Calculated properties

compound; method; remark; partial charge on the product's rhodium atom (Hirshfeld scheme) [e]
bimolecular oxidative-addition reaction between Rh(CH2CHCH2)(CO)(g) and Si2H6(g) producing Rh(CH2CHCH2)(SiH3)2(CO)(g); ωB97X-D3(BJ); the bond is only partly broken in the product; 0.19